Simulation summary

With r2SCAN+rVV10, we obtain for a proton bound to O at the head-to-tail 90° domain wall on (011) in polar orthorhombic (Pca21) Hf0.5Zr0.5O2 (a twin that exchanges b and c, by the operation (a,c,b), cations ordered in planes that alternate along a, charge +1, defect at (0.25, 0.75, 0.75) of the non-polar parent's cell, 3-fold O site, one defect per 75 Å² of wall) (remark: not checked against measurements; the periodic cell distorts the wall's potential step; uncorrected for its images' field, which can attract the wall) an absolute domain-to-domain energy difference of the defect of 0.000 eV.

Calculations on an interstitial O at a 180° DW on (100) in polar orthorhombic (Pca21) HfO2 (reversed tetragonal distortion with in-register polar layers, q = -2, site (0, 0, 0.5) of the nonpolar parent cell, 51 Å² of wall per defect) with LDA on r2SCAN+rVV10 geometries (remark: not checked against measurements; the interstitial leaves its cage as the wall passes; the defect changes its form as the wall passes; uncorrected for its images' field, which can attract the wall) yield an absolute domain-to-domain energy difference of the defect of 0.001 eV.